Computed values

Formula; Space group; Case; Theory; Remark; Result
Pb3CdS4; R-3m, no. 166; -; PBEsol; -; calculated band gap 0.50 eV
Ta4N4Se3S; I4mm, no. 107; -; PET-OMat-S (machine-learned potential); -; energy of formation -0.77 eV/atom
(0 0 1) AlTaO4 surface; P2/c, no. 13; 9.8 Å thick film; PBEsol; -; ionization energy 6.80 eV
(1 1 0) rock-salt CrN surface; -; 7.2 Å thick film; PET-OMat-S (machine-learned potential); not the ground state; surface energy 1.63 J/m2